An In atom (bonded to 6 O at 2.03 to 2.34 Å) in non-crystalline InGaZnO$_4$ formed by cooling at 3 kelvin per picosecond (pristine, quenched model 4) was studied in LAK on r2SCAN geometries (remark: such values missed their lab check, which had only other elements; a learned potential made the glass), where its ¹¹⁵In quadrupole coupling C_Q (eQV_zz/h) equals -356 MHz.